First-principles data

Q: What does DFT-PBE give for a (110)-oriented surface of L10 NiFe [P4/mmm, no. 123] (slab thickness = 7.1 Å)?
A: The net moment is 1.74 μB per atom.

Q: What does AM05 give for AgNaTiO3 [C2/c, no. 15]?
A: The energy of formation is -1.94 eV per atom.

Q: What does DFT-PBE give for a (010)-oriented surface of ScCoSi [Pnma, no. 62] (slab thickness = 6.0 Å)?
A: The work function is 4.03 eV.

Task: estimate the r2SCAN+D4 result for Te substituting for Cl in SiPCl [P1] (1 in 10) (remark: doubtful: it includes the strain energy of another functional's geometry).
Answer: substitution energy 1.76 eV

Task: estimate the DFT-PBEsol result for defect chalcopyrite CdGa2Te4.
Answer: density 5.780 g/cm³, mean distance to the nearest neighbour 2.659 Å, lattice constant a 6.093 Å, lattice constant c 11.80 Å and mean distance from Ga to its 4 nearest neighbours 2.639 Å
Experimentally, CdGa2Te4 (I-4) has a density of 5.77 g/cm³ (defect chalcopyrite) and a = 6.093, c = 11.81 Å (defect chalcopyrite, 298 K).

Q: What does PBE+D4 give for the (111) surface of cubic SrF2 [Fm-3m] (16.6 Å film)?
A: The electron affinity is 1.24 eV.

Q: What does PET-MAD-S 1.6 (machine-learned potential) give for a neutral Ti vacancy (site 2 of 7) in HfTi7Si8 [Pm] (32-atom cell, from the pure elements)?
A: The defect formation energy is 3.17 eV.

Q: What does revPBE+D3(BJ) give for a (111)-oriented surface of fluorite CdF2 [Fm-3m, no. 225] (slab thickness = 9.5 Å)?
A: The ionization potential is 8.15 eV.
In experiments on CdF2 (Fm-3m), the ionisation energy is 11.7 eV (photoemission threshold, UPS).

Q: What does DFT-PBEsol give for PbAlS2F [P4/mmm, no. 123]?
A: The calculated gap between filled and empty levels is 0.180 eV.

Task: estimate the DFT (LDA) result for Al2Ga4Se3S3 [Cm] (remark: doubtful).
Answer: mean electron mass 0.39 electron masses

Q: What does DFT-r2SCAN give for the (100) surface of LaPd2Sb2 [P4/nmm] (9.3 Å film) (remark: doubtful)?
A: The density of states within about 0.2 eV of the Fermi level is 0.447 states/eV per atom.

Q: What does DFT-PBE give for Pb_In (next to 1 In and 3 Se) in a sheet of In3GaSe3S (with 16.7% lead)?
A: The height between the outermost atoms is 5.504 Å, the mean distance from the doped site to its 4 nearest neighbours is 2.875 Å and the change in area per atom is 2.599 %.